Computed values

Sr3MoO6 (P21/c) / hybrid DFT (HSE06) / calculated band gap 3.70 eV
cubic InNi₄Y(100) (F4̄3m, cubic) / PET-MAD, on structures that it relaxed and DFT didn't (remark: on (100), nearest to Ni) / energy barrier for NH₃(ads) dissociation from a machine learning force field (MLFF), with structures optimised by the same model 0.80 eV / transition-state energy for NH₃ dissociation (MLIP energies and geometries) -0.28 eV / MLIP energy of adjacent coadsorbed NH₃ fragments (MLIP-relaxed structures) -1.29 eV
Sr4Ta6O19 (I23) / r²SCAN+rVV10 / calculated band gap 2.81 eV
orthorhombic YBaLiS₃ (Cmcm, orthorhombic) / DFT (r2SCAN) / average volume per atom 23.7 Å³/atom
orthorhombic CuNi₈ (Immm, orthorhombic) / DFT (r2SCAN) / E_f 0.02 eV/atom
GdIn3Ga8F36 (P-3) / DFT (r2SCAN) / average volume per atom 13.6 Å³/atom
cubic GaPtLu₂ (Fm3̄m, cubic) / DFT (r2SCAN) / bulk modulus B_0 106 GPa
tetragonal ZnHgSe₂ (I4̄2d, tetragonal) / G0W0 from r²SCAN (with r²SCAN's spin-orbit coupling added) / calculated min. direct gap (G0W0, incl. SOC) 0.91 eV / calculated G₀W₀+SOC gap difference E_g(direct) − E_g(fundamental) 0.00 eV